r2SCAN with spin–orbit coupling gives hole carriers in NaCl-type SnS (remark: The undoped crystal's own electrons and holes change the coefficient by 10 μV/K or more up to 10¹⁹ per cm³ at 300 K, up to 10²⁰ at 600 K and up to 10²⁰ at 900 K, and the second set's often at heavier doping and lower temperature too. Those values, of which some even have their sign reversed, hang on the gap, and on giving electrons and holes the same relaxation time. r2SCAN usually makes a gap too narrow. HSE06 gives these bands a gap of 0.15 eV) a highest power factor over relaxation time (300 K) of 17 ×10¹⁰ W/(m K² s), a highest power factor over relaxation time (600 K) of 53 ×10¹⁰ W/(m K² s) and a highest power factor over relaxation time (900 K) of 100 ×10¹⁰ W/(m K² s).